Computed values

Crystal, Space group, Method, Result
orthorhombic barium indium oxide, -, r2SCAN, heat of formation -2.32 eV atom⁻¹
(112) tetragonal gadolinium disilicide surface, -, r2SCAN, surface energy per unit area 0.69 J/m2
RbCO2F, No. 11, r2SCAN, shear modulus μ 5 GPa; Young modulus 14 GPa
Ca3MgTe4, P4/mmm, G0W0 with spin-orbit coupling, calculated band-gap energy 2.54 eV